Computed values

Th2NiC2 (I4/mmm); r2SCAN; r2SCAN logarithmically averaged phonon energy ħω_log: 29.7 meV; r2SCAN product λ⟨ω²⟩ of EPC constant and mean square phonon frequency: 319 meV²
TcRu3 (P-6m2); r2SCAN; r2SCAN logarithmically averaged phonon energy ħω_log: 22.9 meV; r2SCAN London penetration depth λL in the clean limit: 30 nm; ξ_clean (r²SCAN): 185 nm; Fermi-surface variation of the superconducting energy gap Δ calculated with r2SCAN: 46 %; r2SCAN product λ⟨ω²⟩ of EPC constant and mean square phonon frequency: 321 meV²